Computed values

Calculations on the reaction N-H* + Hf(NMe2)4 → N-Hf(NMe2)3* + HNMe2 (Hf(NMe2)4 = tetrakis(dimethylamido)hafnium) at a full inhibitor layer of octylphosphonic acid (bound by OctPO3H2 + NH2* → PC8H18O3* + NH3; 4.3 per nm²), less one molecule per cell, on amorphous Si₃N₄, surface groups: 4.3 NH₂/nm² + 4.3 NH/nm² (1.16 nm² cell) with ωB97M-V//r²SCAN+rVV10 (remark: not checked against measurements; from a constrained structure, not a true saddle; its edge-sharing tetrahedra may be unusually reactive; one patch of a glass that a learned potential made; the reference layer relaxed to a lower form; the slab has a lower form) yield a transition-state energy (relative to the separated reactants) of 4.08 eV, an activation barrier (from the adsorbed state) of 4.84 eV and a shift of the transition-state energy by the inhibitor (inhibited less uninhibited surface, each at its best site) of 5.07 eV.

With transition-state theory on rev-vdW-DF2//r²SCAN+rVV10, we obtain for the reaction [C11H19O2]* + Ru(tmm)(CO)3 → [C11H19O2]Ru(tmm)(CO)2* + CO (Ru(tmm)(CO)3 = tricarbonyl(trimethylenemethane)ruthenium) at a full inhibitor layer of 2,2,6,6-tetramethyl-3,5-heptanedione (enol) (bound by Hthd → C11H19O2* + ½ H2; 1.7 per nm²) on TiN(100) (clean surface) (1.78 nm² cell, gas at 10 Pa) (remark: not checked against measurements; from a constrained structure, not a true saddle; the final products' energy is unknown; with estimated vibrations) a log10 of the net rate per site in s⁻¹, ignoring competing reactions (150 °C) of -52.3, a log10 of the net rate per site in s⁻¹, ignoring competing reactions (250 °C) of -42.8 and a log10 of the net rate per site in s⁻¹, ignoring competing reactions (350 °C) of -36.3.

With transition-state theory on optB88-vdW//r²SCAN+rVV10, we obtain for the reaction Hf(NMe2)4 → C8H23HfN4* + H* (by C-H scission; Hf(NMe2)4 = tetrakis(dimethylamido)hafnium) at a full inhibitor layer of 1,3-diisopropylimidazol-2-ylidene (bound by IiPr → C9H15N2* + ½ H2; 1.9 per nm²) on Ru (0001), bare (1.57 nm² cell, gas at 10 Pa) (remark: not checked against measurements; a product has no bond to the surface, and might desorb; assumes that the H is carried off; with estimated vibrations) a log10 of the net rate per site in s⁻¹, ignoring competing reactions (150 °C) of -12.6, a log10 of the net rate per site in s⁻¹, ignoring competing reactions (250 °C) of -11.5 and a log10 of the net rate per site in s⁻¹, ignoring competing reactions (350 °C) of -10.7.

With rev-vdW-DF2//r²SCAN+rVV10, we obtain for the reaction Hf(NMe2)4 → C8H23HfN4* + H* (by C-H scission; Hf(NMe2)4 = tetrakis(dimethylamido)hafnium) on Ta (110), bare (1.23 nm² cell) (remark: not checked against measurements) a reaction energy (from the separated reactants to the adsorbed products, with the surface annealed) of -4.23 eV.

With rev-vdW-DF2//r²SCAN+rVV10, we obtain for Mo(CO)6 adsorbed on Cu(100) with 0.5 ML Cl in fourfold hollows, c(2×2) (1.01 nm² cell) (remark: not checked against measurements) a molecular adsorption energy (negative if bound) of -0.32 eV.

Calculations on the reaction O-H* + InMe3 → O-InMe2* + CH4 (InMe3 = trimethylindium) at a full inhibitor layer of aniline (bound by aniline + OH* → C6H6N* + H2O; 4.5 per nm²) on amorphous Al2O3 with 7.2 OH per nm² (1.11 nm² cell, gas at 10 Pa) with transition-state theory on optB88-vdW//r²SCAN+rVV10 (remark: not checked against measurements; one patch of a glass that a learned potential made; the slab has a lower form; with estimated vibrations) yield a Arrhenius activation energy of the reaction from the adsorbed state (250 °C) of 1.46 eV, a log10 of the rate constant of the reaction from the adsorbed state in s⁻¹ (250 °C) of -5.0, a log10 of the reverse rate constant in s⁻¹ (250 °C) of 3.4 and a log10 of the reaction probability per collision (250 °C) of -17.1.

Calculations on the initial uptake of MoO2Cl2 with no inhibitor on clean Mo(110) against amorphous HfO₂ bearing 6.7 F/nm² (precursor at 10 Pa) with transition-state theory on r²SCAN+rVV10 (no better than guessing on published processes) (remark: this method missed its lab check on sticking probabilities; first steps on ideal surfaces, not a film's selectivity; one patch of a glass that a learned potential made; the limits are for a further step that takes 1 s or no time; the slab has a lower form; this approach missed its lab check on selectivity; uptake on Mo(110) may be too high) yield a lower limit of log10 of the uptake rate on Mo(110) over that on fluorinated HfO2 (400 °C) of 0.0, a lower limit of log10 of the uptake rate on Mo(110) over that on fluorinated HfO2 (550 °C) of 0.3, a upper limit of log10 of the uptake rate on Mo(110) over that on fluorinated HfO2 (400 °C) of 3.5 and a upper limit of log10 of the uptake rate on Mo(110) over that on fluorinated HfO2 (550 °C) of 6.0.

With optB88-vdW//r²SCAN+rVV10, we obtain for the reaction Si(nPr)Cl3 → Si(nPr)Cl2* + Cl* (Si(nPr)Cl3 = trichloro(propyl)silane) on non-crystalline HfO₂ with 6.7 surface OH groups per square nanometer (1.19 nm² cell) (remark: r2SCAN+rVV10 missed its lab check on barriers; a lower path may exist; includes a rearrangement of the surface; one patch of a glass that a learned potential made; other bonds change too) an activation barrier (from the adsorbed state) of 0.41 eV.